First-principles data

monoclinic zirconia (space group P2_1/c), substitutional Zn impurity at the Zr site (ZnZr), charge -2, atom: O with 2 Zr at 1.99 to 2.01 Å and 1 Zn at 2.20 Å, 2.2 Å from the defect by r²SCAN ΔSCF (remark: such values missed their lab check) -> O 1s binding energy shift with respect to the corresponding site in the pristine bulk -0.77 eV, O 1s XPS chemical shift vs. the mean of all oxygen sites in the defect-free crystal -0.99 eV, initial-state contribution to the O 1s core-level shift relative to the same site in the perfect crystal -0.70 eV, final-state contribution to the O 1s core-level shift relative to the same site in the perfect crystal -0.07 eV
Al2O3-covered GaN(0001), O atom (bonded to 2 Al at 1.81 to 1.90 Å and 1 Ga at 1.87 Å; 2.7 Å from the defect's centre; 0.8 Å into the amorphous Al2O3 from the interface at the Ga face (0001) of GaN) at an O vacancy (charge 0; 0.8 Å into the amorphous Al2O3 from the interface at the Ga face (0001) of GaN) in a stack by r²SCAN ΔSCF on HSE06 geometries (remark: atoms' shifts narrowly missed their lab check; one small model of the interface; the glass has partly ordered) -> O 1s binding energy shift relative to the average inside the defect-free amorphous Al2O3 -0.86 eV
amorphous In-Ga-Zn-O (In:Ga:Zn = 3:1:1), O atom (of a hydroxyl; neighbours In at 2.18 Å (which has 6 O), In at 2.30 Å (6 O), In at 2.42 Å (5 O); H at 0.972 Å; 0.97 Å from the defect) at interstitial H (charge -1; as a hydroxyl; nearest metals In at 2.7 Å, In at 2.8 Å, In at 2.9 Å, In at 3.0 Å and Zn at 3.1 Å) by r²SCAN ΔSCF (remark: a learned potential made the glass; metals trap two of the electrons, and in HSE06 such forms are almost never as stable as charge +1; includes a lasting rearrangement of the glass; without the cell's charged background, about 0.2 eV higher per unit of positive charge) -> O 1s binding energy relative to the average for oxygen in the defect-free film 0.85 eV
pristine NiAl(110), O atom (bonded to H and C, and to Al of the surface; donating an H bond to O) of intact adsorbed hexafluoroacetylacetone (enol), coverage 1.08 per nm² by PBEsol ΔSCF on r²SCAN+rVV10 geometries (remark: not checked against measurements) -> core-level O 1s binding-energy shift (relative to O bonded to H and C in gaseous Hhfac, after adding the adsorbate-free surface's work function) -2.36 eV
amorphous Ga-Zn oxide (Ga:Zn = 5:1), O atom (of those within 4 Å) whose 1s level changes most at an O vacancy holding one H (charge -1; with two electrons trapped on metals) by HSE06 ΔSCF on r²SCAN geometries (remark: not checked against measurements; a learned potential made the glass; without the cell's charged background, about 0.2 eV higher per unit of positive charge; most sites are probably less stable than at charge +1) -> ΔEB(O 1s) relative to the O average in the defect-free film (mean of 6 sites) -0.47 eV, ΔBE(O 1s) relative to the O mean in the defect-free film (min of 6 sites) -1.18 eV, highest of 6 site-resolved oxygen 1s binding-energy shifts, with the oxygen mean in the defect-free film taken as zero 0.28 eV
a-SiO2/a-InGaZnO4 stack (model 2), O atom (bonded to 1 Zn at 1.89 Å, 1 Mg at 1.98 Å and 1 In at 2.05 Å; bonded to the added Mg; 2.1 Å into the amorphous InGaZnO4 from the interface) at Mg on Ga's site with added H (charge 0; 4.3 Å into the amorphous InGaZnO4 from the interface) in a stack by HSE06 ΔSCF (remark: atoms' shifts narrowly missed their lab check; one small model of the interface) -> ΔBE (O 1s, same atom, with defect minus without) -0.87 eV
amorphous InGaO_x (In/Ga = 1/1), O atom (neighbours Ga at 1.91 Å (which has 5 O), In at 2.09 Å (4 O), In at 2.13 Å (5 O); 3.06 Å from the defect) at an O vacancy (charge 0; the missing O was bonded to 2 In and 1 Ga; nearest metals In at 1.8 Å, In at 2.3 Å, Ga at 3.0 Å, Ga at 3.1 Å and Ga at 3.3 Å) by LAK ΔSCF on r²SCAN geometries (remark: not checked against measurements; a learned potential made the glass) -> O 1s binding energy relative to the average for oxygen in the defect-free film -0.56 eV
amorphous In-Ga-Zn-O (In:Ga:Zn = 1:3:6), O atom (neighbours Ga at 1.83 Å (which has 4 O), Zn at 2.05 Å (4 O), Zn at 2.20 Å (4 O), In at 2.24 Å (5 O); 3.28 Å from the defect) at an O vacancy (charge +2; the missing O was bonded to 1 Ga and 3 Zn; nearest metals Zn at 2.1 Å, Zn at 2.4 Å, Ga at 2.5 Å, Ga at 2.9 Å and Zn at 3.2 Å) by r²SCAN ΔSCF (remark: not checked against measurements; a learned potential made the glass; the structure isn't a minimum in HSE06; includes a lasting rearrangement of the glass; without the cell's charged background, about 0.2 eV higher per unit of positive charge) -> O 1s binding energy relative to the average for oxygen in the defect-free film 0.11 eV
amorphous In-Ga-Zn-O (In:Ga:Zn = 2:1:1), O atom (neighbours Zn at 1.91 Å (which has 3 O), Zn at 1.97 Å (4 O), In at 2.15 Å (5 O), Zn at 2.19 Å (5 O)), defect-free, quenched sample 7 by HSE06 ΔSCF on r²SCAN geometries (remark: not checked against measurements; a learned potential made the glass) -> O 1s binding energy relative to the average for oxygen in the defect-free film 0.17 eV
HfO2 layer on the (001) surface of silicon, O atom (bonded to 3 Hf at 2.04 to 2.12 Å; 2.7 Å from the defect's centre; 5.1 Å into the amorphous HfO2 from the interface) at an O vacancy (charge +2; 4.2 Å into the amorphous HfO2 from the interface) in a stack by r²SCAN ΔSCF on HSE06 geometries (remark: atoms' shifts narrowly missed their lab check; one small model of the interface; includes a wider rearrangement of the stack; atoms move off their sites; the defect has rebonded away from its first site; not converged with the cell's size) -> ΔBE (O 1s, same atom, with defect minus without) 0.43 eV
amorphous InZnO_x (In/Zn = 1/1), O atom (neighbours Zn at 1.96 Å (which has 4 O), In at 2.12 Å (5 O), In at 2.13 Å (5 O), In at 2.23 Å (5 O); 3.53 Å from the defect) at an O vacancy (charge +2; the missing O was bonded to 4 In; nearest metals In at 1.8 Å, In at 2.3 Å, In at 2.7 Å, In at 2.7 Å and In at 3.4 Å) by r²SCAN ΔSCF (remark: not checked against measurements; a learned potential made the glass; the structure isn't a minimum in HSE06; includes a lasting rearrangement of the glass; without the cell's charged background, about 0.2 eV higher per unit of positive charge) -> O 1s binding energy relative to the average for oxygen in the defect-free film 0.39 eV
amorphous HfO2 film on amorphous SiO2, O atom (bonded to 1 Si at 1.65 Å and 2 Hf at 2.14 to 2.32 Å; 2.3 Å from the defect's centre; 1.2 Å into the amorphous HfO2 from the interface) at an O vacancy (charge +2; 2.7 Å into the amorphous HfO2 from the interface) in a stack by r²SCAN ΔSCF on HSE06 geometries (remark: atoms' shifts narrowly missed their lab check; one small model of the interface; includes a wider rearrangement of the stack) -> ΔBE (O 1s, same atom, with defect minus without) 1.17 eV
surface-hydroxylated m-HfO2(-111) (2.3 OH_t and 2.3 OH_br per nm²), O atom (in C9H24HfN3O3; bonded to O and C, and to Hf of the surface) of the adsorbed product of the step O-Hf(NEtMe)3* + O3 → O-Hf(NEtMe)2(NMeCHMe-OOOH)* (earlier: Hf(NEtMe)4 binds at O-H and loses NEtMe as HNEtMe), coverage 0.76 per nm² by r²SCAN ΔSCF on r²SCAN+rVV10 geometries (remark: not checked against measurements; the product may have lower forms; less sure, as electrons probably drifted into a level that the hole pulls down) -> O 1s binding energy shift relative to O bonded to O in gas-phase O3 -3.50 eV, ΔBE_final-state(O 1s) relative to O bonded to O in O3(g) -2.89 eV
amorphous In-Ga-Zn oxide (In:Ga:Zn = 1:3:2), O atom (neighbours Ga at 1.81 Å (which has 4 O), In at 2.11 Å (5 O), In at 2.24 Å (6 O)), defect-free, quenched sample 4 by LAK ΔSCF on r²SCAN geometries (remark: not checked against measurements; a learned potential made the glass) -> O 1s binding energy relative to the average for oxygen in the defect-free film -0.65 eV
tetragonal germanium dioxide, substitutional Al impurity at the Ge site adjacent to an O monovacancy (AlGe–VO), charge +1, atom: O with 2 Ge at 1.80 to 2.04 Å and 1 Al at 1.83 Å, 1.8 Å from the defect by HSE06 ΔSCF on r²SCAN geometries (remark: such values missed their lab check) -> O 1s core-level binding energy shift from the defect-free crystal 0.48 eV
amorphous InGaO_x (In/Ga = 3/1), O atom (of those within 4 Å) whose 1s level changes most at an O vacancy holding two H (charge 0) by HSE06 ΔSCF on r²SCAN geometries (remark: not checked against measurements; a learned potential made the glass) -> ΔEB(O 1s) relative to the O average in the defect-free film (mean of 4 sites) -0.14 eV, ΔBE(O 1s) relative to the O mean in the defect-free film (min of 4 sites) -0.44 eV, highest of 4 site-resolved oxygen 1s binding-energy shifts, with the oxygen mean in the defect-free film taken as zero 0.22 eV, 1σ spread of the O 1s core-level binding-energy shift over 4 sites 0.27 eV